Simulation summary

Task: estimate the r2SCAN result for a (111) slab of TiAu₁₂ in Im3̄.
Answer: surface energy 1.00 J/m²

Task: estimate the r2SCAN result for CePt4In in F-43m (remark: the magnetic order is undecided).
Answer: magnetization M 0.02 μB/atom